First-principles data

* ZnInCrS4 [Imma]: r2SCAN (remark: without LO-TO splitting) highest zone-center phonon frequency 372 cm-1
* platinum(IV) selenide (PtSe2) [R-3m], at a temperature of 600 K: r2SCAN+rVV10 frequency below which heat is carried (50%) 72 cm-1, frequency below which heat is carried (90%) 124 cm-1
* YPSe2S2 [P-1], at a temperature of 300 K: r2SCAN+rVV10 lattice thermal conductivity 2.0 W/(m K), isotopically pure lattice thermal conductivity 2.0 W/(m K), lattice thermal conductivity in 100 nm grains 1.4 W/(m K), lattice thermal diffusivity 1.4 mm²/s, isochoric heat capacity 1.43 MJ/(m³ K), heat capacity weighted anharmonic linewidth percent of frequency 1.9
* ZnNi3O7 [R-3]: r2SCAN+U vibrational free energy (50 K) 83 meV/atom, vibrational free energy (100 K) 82 meV/atom, vibrational free energy (200 K) 77 meV/atom, vibrational free energy (298 K) 66 meV/atom, vibrational free energy (600 K) -1 meV/atom, vibrational free energy (1000 K) -143 meV/atom
* CdZn3O4 [Pmn21]: r2SCAN (remark: signs depend on the cell's orientation) second-harmonic coefficient (d33) 46.4 pm/V, second-harmonic coefficient (d31) -21.1 pm/V, second-harmonic coefficient (d32) -21.1 pm/V
* PbTeO3 [P41]: r2SCAN (remark: signs depend on the cell's orientation) ions' part of the Pockels coefficient (r33) -4.47 pm/V, ions' part of the Pockels coefficient (r13) -1.44 pm/V, ions' part of the Pockels coefficient (r51) -0.08 pm/V, ions' part of the Pockels coefficient (r41) 0.06 pm/V
* caesium hexatantalate (Cs8Ta6O19) [I4/m], at a temperature of 300 K: r2SCAN lattice thermal conductivity within one 100 nm grain (a) 0.45 W/(m K), lattice thermal conductivity within one 100 nm grain (b) 0.45 W/(m K), lattice thermal conductivity within one 100 nm grain (c) 0.46 W/(m K)
* Nb2O3 [C2/c]: r2SCAN + SOC (remark: The undoped crystal's own electrons and holes change the coefficient by 10 μV/K or more up to 10²¹ per cm³ at 300 K, up to 10²¹ at 600 K and up to 10²¹ at 900 K, and the second set's often at heavier doping and lower temperature too. Those values, of which some even have their sign reversed, hang on the overlap, and on giving electrons and holes the same relaxation time. r2SCAN can close a real gap. HSE06 gives these bands no gap) undoped carriers of each sign (300 K) 1.1e+21 per cm³, undoped carriers of each sign (600 K) 1.2e+21 per cm³, undoped carriers of each sign (900 K) 1.4e+21 per cm³
* ZnBe2Te3 [Cc]: r2SCAN (remark: signs depend on the cell's orientation) electrons' part of the Pockels coefficient (r33) -1.78 pm/V, electrons' part of the Pockels coefficient (r21) -1.22 pm/V, electrons' part of the Pockels coefficient (r62) -1.23 pm/V, electrons' part of the Pockels coefficient (r11) 1.27 pm/V, electrons' part of the Pockels coefficient (r51) 0.86 pm/V, electrons' part of the Pockels coefficient (r23) 0.85 pm/V
* LuCuO3 [Pnma]: r2SCAN formation energy -2.2 eV/atom
* Ca2La3Sb3O14 [R-3m]: r2SCAN electronic permittivity 3.93, ionic permittivity 12.5, refractive index 1.98, birefringence 0.029, reflectance below the gap 0.109, electronic polarisability 36.1 Å³ per formula unit
* 1T-tantalum(IV) selenide [P-3m1]: r2SCAN+rVV10 mean on site force constant (Ta) 176 N/m, mean on site force constant (Se) 155 N/m